DFT results

## chalcopyrite silver aluminum sulfide, point defect Sb_{Ag}, 1 in 10
r²SCAN results
remark: doubtful: a label or description may not fit the structure that was computed
mean distance from the doped site to its 4 nearest neighbours: 2.725 Å

## cubic magnesium nitride [Ia-3, no. 206], point defect Pt_{Mg}, 1 in 24
HSE results
remark: doubtful: the result may have an error that comes from the set-up or the analysis
mean distance from the doped site to its 4 nearest neighbours: 2.221 Å

## sodalite-type tetracalcium trialuminate, point defect As_{Al}, 16.7% As
HSE results
mean distance from the doped site to its 4 nearest neighbours: 2.049 Å
change in volume per atom: -2.116 %

## Ag3PSe4 [Pmn21], Au substituting for P, 1 in 4
r²SCAN results
mean distance from the doped site to its 4 nearest neighbours: 2.516 Å
change in volume per atom: -0.371 %

## monoclinic LaRhSb2 [C2/m, no. 12], point defect Pd_{Rh}, 1 in 8
r²SCAN results
mean distance from the doped site to its 4 nearest neighbours: 2.655 Å

## chalcopyrite zinc tin antimonide, point defect Nb_{Sn}, 1 in 8
r²SCAN results
mean distance from the doped site to its 4 nearest neighbours: 2.730 Å
change in volume per atom: -0.545 %

## monoclinic CuFeI4 [C2, no. 5], point defect Ru_{Fe}, 1 in 6
r²SCAN results
remark: doubtful: a missing or small moment may come from starting with too little spin, or none
mean distance from the doped site to its 4 nearest neighbours: 2.571 Å

## Ca2LaNbO6 [R3], P substituting for O (next to 2 Ca, 1 La and 1 Nb), 1 in 18
HSE results
mean distance from the doped site to its 4 nearest neighbours: 2.915 Å
change in volume per atom: 7.597 %

## thortveitite (scandium disilicate), point defect Ir_{Si}, 1 in 8
HSE results
mean distance from the doped site to its 4 nearest neighbours: 1.930 Å
change in volume per atom: 1.780 %

## chalcopyrite magnesium silicon arsenide, point defect Cl_{As}, 3.12% Cl
HSE results
remark: doubtful: the cell's symmetry or starting geometry may have kept it from a lower structure
mean distance from the doped site to its 4 nearest neighbours: 2.705 Å
change in volume per atom: 0.950 %

## cubic silver arsenate [P-43n, no. 218], point defect Al_{Ag}, 8.33% Al
r²SCAN results
mean distance from the doped site to its 4 nearest neighbours: 1.766 Å
change in volume per atom: 0.531 %

## trigonal InGa2As3 [P31m, no. 157], point defect S_{As} (next to 4 Ga), 1 in 18
r²SCAN results
remark: doubtful: the k-mesh, or the interpolation on it, may be too coarse
mean distance from the doped site to its 4 nearest neighbours: 2.531 Å
change in volume per atom: 0.712 %

## Cu3AsS4 [P-43m], Pd substituting for Cu, 16.7% Pd
r²SCAN results
mean distance from the doped site to its 4 nearest neighbours: 2.346 Å
change in volume per atom: 2.021 %

## monoclinic Cd2HgTe3 [C2, no. 5], vanadium at the cadmium position, 25% V
GGA-PBEsol results
mean distance from the doped site to its 4 nearest neighbours: 2.785 Å
change in volume per atom: -6.829 %

## cubic zinc oxide [F-43m, no. 216], point defect Fe_{Zn}, 1 in 16
r²SCAN results
remark: doubtful: the run may have ended in a false, metastable or unconverged electronic or spin state
mean distance from the doped site to its 4 nearest neighbours: 1.948 Å

## Chevrel-phase Mo6BiSe8, point defect P_{Se} (4-fold site), 1 in 16
r²SCAN results
remark: doubtful: a label or description may not fit the structure that was computed
mean distance from the doped site to its 4 nearest neighbours: 2.515 Å

## zinc-blende indium antimonide, point defect N_{Sb}, 1 in 16
r²SCAN results
mean distance from the doped site to its 4 nearest neighbours: 2.257 Å

## Ba2TiO4 [P21/c], Gd substituting for Ti, 1 in 4
GGA-PBEsol results
mean distance from the doped site to its 4 nearest neighbours: 2.187 Å
change in volume per atom: 0.949 %

## thortveitite-type scandium pyrogermanate [C2/m, no. 12], point defect Pd_{Ge}, 1 in 6
HSE results
mean distance from the doped site to its 4 nearest neighbours: 1.943 Å
change in volume per atom: 0.827 %

## chalcopyrite copper aluminum disulfide, point defect Sb_{Cu}, 1 in 10
r²SCAN results
remark: doubtful: the cells may differ in a second way, such as a distortion that only some of them made, so their differences needn't come from the stated change
mean distance from the doped site to its 4 nearest neighbours: 2.707 Å

## A-site-ordered perovskite NaCu3V4O12, point defect Cd_{Cu}, 1 in 6
r²SCAN results
mean distance from the doped site to its 4 nearest neighbours: 2.189 Å

## β-cristobalite silica [I-42d, no. 122], point defect Te_{Si}, 1 in 8
HSE results
mean distance from the doped site to its 4 nearest neighbours: 1.946 Å
change in volume per atom: 1.580 %

## wurtzite-derived zinc silicon nitride, point defect Te_{Zn}, 1 in 8
HSE results
remark: doubtful: a label or description may not fit the structure that was computed
mean distance from the doped site to its 4 nearest neighbours: 2.375 Å

## Ag3NbS4 [P-43m], Cd substituting for Ag, 1 in 12
HSE results
mean distance from the doped site to its 4 nearest neighbours: 2.566 Å
change in volume per atom: 1.708 %

## triclinic Ga7N2P3As2 [P1, no. 1], point defect O_{N} (site 2 of 2), 1 in 4
r²SCAN results
remark: doubtful: the cells may differ in a second way, such as a distortion that only some of them made, so their differences needn't come from the stated change
mean distance from the doped site to its 4 nearest neighbours: 2.207 Å

## paratellurite (tellurium dioxide), point defect Na_{Te}, 12.5% Na
r²SCAN results
mean distance from the doped site to its 4 nearest neighbours: 2.342 Å
change in volume per atom: -4.913 %

## monoclinic SnPS3 [P2_1/c, no. 14], point defect Se_{P}, 1 in 8
r²SCAN results
mean distance from the doped site to its 4 nearest neighbours: 2.383 Å

## monoclinic InAl2NAs2 [Cm, no. 8], point defect O_{N}, 1 in 6
r²SCAN results
remark: doubtful: a label or description may not fit the structure that was computed
mean distance from the doped site to its 4 nearest neighbours: 2.260 Å

## wurtzite BP [P63mc], Br substituting for P, 12.5% Br
r²SCAN results
remark: doubtful: the cells may differ in a second way, such as a distortion that only some of them made, so their differences needn't come from the stated change
mean distance from the doped site to its 4 nearest neighbours: 2.625 Å
change in volume per atom: 6.905 %

## rhombohedral Al6C3N2 [R-3m, no. 166], point defect Te_{N}, 1 in 8
r²SCAN results
remark: doubtful: the k-mesh, or the interpolation on it, may be too coarse
mean distance from the doped site to its 4 nearest neighbours: 2.426 Å

## tetragonal copper indium telluride [I-42d, no. 122], point defect Zr_{Cu}, 1 in 8
r²SCAN results
mean distance from the doped site to its 4 nearest neighbours: 2.814 Å
change in volume per atom: 3.652 %

## La2BiO2 [I4/mmm], B substituting for O, 1 in 10
r²SCAN results
remark: doubtful: a label or description may not fit the structure that was computed
mean distance from the doped site to its 4 nearest neighbours: 2.526 Å